Crystal & Symmetry & Theory & Result \\
\hline
orthorhombic Sn₂Pd₈S & Immm & r2SCAN & partial DOS of Pd 4d states at EF per eV and Pd atom 0.24; partial DOS of Sn 5s states at EF per eV and Sn atom 0.055; partial DOS of Sn 5p states at EF per eV and Sn atom 0.39; partial DOS of S 3p states at EF per eV and S atom 0.21 \\
W2CoB2 & Immm & r2SCAN & partial DOS of W 5d states at EF per eV and W atom 0.51; partial DOS of Co 3d states at EF per eV and Co atom 1.05; partial DOS of B 2p states at EF per eV and B atom 0.096 \\
tetragonal Tc₃Nb₂Ta & P4/mmm & r2SCAN & partial DOS of Ta 5d states at EF per eV and Ta atom 0.16; partial DOS of Nb 4d states at EF per eV and Nb atom 0.21; partial DOS of Tc 4d states at EF per eV and Tc atom 0.21 \\
orthorhombic ZnAu₂AgCa₂ & Ibam & r2SCAN & partial DOS of Ca 3d states at EF per eV and Ca atom 0.52; partial DOS of Ag 4d states at EF per eV and Ag atom 0.041; partial DOS of Au 5d states at EF per eV and Au atom 0.053; partial DOS of Zn 3d states at EF per eV and Zn atom 0.005 \\
tetragonal AlZn₂Rh & I4̄m2 & r2SCAN & partial DOS of Rh 4d states at EF per eV and Rh atom 0.54; partial DOS of Zn 3d states at EF per eV and Zn atom 0.013; partial DOS of Al 3p states at EF per eV and Al atom 0.37 \\
orthorhombic W₂NaO₂Br₆ & Imm2 & r2SCAN+U+rVV10 & partial DOS of W 5d states at EF per eV and W atom 0.33; partial DOS of O 2p states at EF per eV and O atom 0.083; partial DOS of Br 4p states at EF per eV and Br atom 0.038 \\
tetragonal trinickel disulfide & P4̄2₁m & r2SCAN & partial DOS of Ni 3d states at EF per eV and Ni atom 0.78; partial DOS of S 3p states at EF per eV and S atom 0.37 \\
cubic ZnSc₃N & Pm3̄m & r2SCAN & partial DOS of Sc 3d states at EF per eV and Sc atom 0.34; partial DOS of Zn 3d states at EF per eV and Zn atom 0.008; partial DOS of N 2p states at EF per eV and N atom 0.006 \\
Sc2Ag4Zn3 & Fmmm & r2SCAN & partial DOS of Sc 3d states at EF per eV and Sc atom 1.25; partial DOS of Ag 4d states at EF per eV and Ag atom 0.045; partial DOS of Zn 3d states at EF per eV and Zn atom 0.011 \\
rhombohedral Mn₁₂YC₆ & R3̄m & r2SCAN & partial DOS of Y 4d states at EF per eV and Y atom 0.29; partial DOS of Mn 3d states at EF per eV and Mn atom 0.51; partial DOS of C 2p states at EF per eV and C atom 0.084 \\
tetragonal AgRhSrGe & P4/nmm & r2SCAN & partial DOS of Sr 4d states at EF per eV and Sr atom 0.56; partial DOS of Rh 4d states at EF per eV and Rh atom 0.31; partial DOS of Ag 4d states at EF per eV and Ag atom 0.031; partial DOS of Ge 4s states at EF per eV and Ge atom 0.040; partial DOS of Ge 4p states at EF per eV and Ge atom 0.32 \\
hexagonal AlRh₃ & P6₃/mmc & r2SCAN & partial DOS of Rh 4d states at EF per eV and Rh atom 0.73; partial DOS of Al 3p states at EF per eV and Al atom 0.12 \\
monoclinic Sn₃NiCa₃ & C2/m & r2SCAN & partial DOS of Ca 3d states at EF per eV and Ca atom 0.24; partial DOS of Ni 3d states at EF per eV and Ni atom 0.58; partial DOS of Sn 5s states at EF per eV and Sn atom 0.019; partial DOS of Sn 5p states at EF per eV and Sn atom 0.33 \\
triclinic Sn₃La₂ & P1̄ & r2SCAN & partial DOS of La 5d states at EF per eV and La atom 0.56; partial DOS of La 4f states at EF per eV and La atom 0.074; partial DOS of Sn 5s states at EF per eV and Sn atom 0.023; partial DOS of Sn 5p states at EF per eV and Sn atom 0.24 \\
CaMg2Cu4 & I4/mmm & r2SCAN & partial DOS of Ca 3d states at EF per eV and Ca atom 0.44; partial DOS of Cu 3d states at EF per eV and Cu atom 0.062 \\
orthorhombic Zn₆HfSc & Amm2 & r2SCAN & partial DOS of Sc 3d states at EF per eV and Sc atom 0.87; partial DOS of Hf 5d states at EF per eV and Hf atom 1.00; partial DOS of Zn 3d states at EF per eV and Zn atom 0.012 \\